First-principles data

With r2SCAN+rVV10, we obtain for a Fe-on-Ag substitution in AgNCO (Cmcm) (1 in 8) (remark: doubtful) an a of 3.606 angstrom.
Calculations on In2Ga6Se7S (P3m1) with r2SCAN+D3(BJ) yield an a of 3.793 angstrom and a lattice parameter c of 32.59 angstrom.
With HSE06, we obtain for a Sr-on-Mg substitution in ilmenite MgTiO3 (1 in 14) an a of 5.078 angstrom, a lattice parameter c of 13.95 angstrom, a mean dopant-site bond length (CN = 6) of 2.380 angstrom and a ΔV_atom/V_atom of 2.006 %.
Calculations on MgLaY (I4mm) with r²SCAN yield an a of 3.849 angstrom, a lattice parameter c of 12.86 angstrom, a mass density of 4.395 g cm⁻³, a mean distance to the closest neighbouring atom of 3.340 angstrom and a separation of the closest pair of atoms of 3.281 angstrom.